DFT results

We ran GGA-PBEsol on Sc1 Tl1 Zr4 (#65) and found that its density of states N(E) averaged over approximately E_F ± 0.2 eV is 1.105 states/eV per atom, its Voigt–Reuss–Hill shear modulus is 32.47 GPa, its VRH Young's modulus is 86.72 GPa, its ν (Hill average) is 0.336, its isotropic aggregate V_P is 4.129 km/s and its isotropic aggregate V_S is 2.055 km/s.